## GaInN2 (Pmc21)
r2SCAN results
constant-volume specific heat capacity at 298 K: 0.349 J/(g K)

## HfNF (P21/c)
r2SCAN results
constant-volume specific heat capacity at 298 K: 0.276 J/(g K)

## SnSm2S5 (Pbam), at 300 K
r2SCAN results
phonon frequency at 50% of cumulative κ_lat (grain size 100 nm): 75 cm-1
phonon frequency at 90% of cumulative κ_lat (grain size 100 nm): 155 cm-1

## LaFrF4 (Pnma), at 300 K
r2SCAN results
3rd-order/2nd-order force ratio in percent for thermal displacements with classical statistics: 20
four-phonon scattering as a percentage of all scattering of heat-carrying phonons: 8
percent of lattice heat conduction due to interband phonon tunneling: 16